Calculated properties

Compound; Symmetry; Theory; Remark; Alloy formation enthalpy from the I4/mmm parent compounds Cd3F2Br4 and Cd3F2Cl4 [meV/atom]
Cd3F2Br2Cl2; Fmmm; DFT (PBEsol); doubtful: the cell and its end members may not have kept one structure; -0.705